Q: What does DFT (r2SCAN) give for intermetallic TaPt2 [Immm]?
A: The calculated electronic band gap is 0.00 eV.

Task: estimate the r²SCAN+U result for the zirconium vanadium oxide Zr18V2O41 [P-1].
Answer: calculated electronic band gap 2.10 eV

Q: What does DD-r²SCANH with spin-orbit coupling give for BaLa2AlO4N [I4/mcm]?
A: The calculated electronic band gap is 3.19 eV.

Q: What does hybrid DFT (HSE06) give for the mercury zinc telluride Hg4ZnTe5 [R3m]?
A: The calculated electronic band gap is 0.23 eV.

Task: estimate the hybrid DFT (HSE06) result for Na3BN2 [P21/c].
Answer: calculated electronic band gap 2.89 eV

Q: What does hybrid DFT (HSE06) give for the ytterbium aluminum selenide YbAl2Se4 [Cccm]?
A: The calculated electronic band gap is 2.86 eV.

Q: What does DD-r²SCANH with spin-orbit coupling give for Mg4Se3S [P-43m]?
A: The calculated electronic band gap is 4.64 eV.

Task: estimate the hybrid DFT (HSE06) result for LaCaSiO3N [Pnma].
Answer: calculated electronic band gap 3.72 eV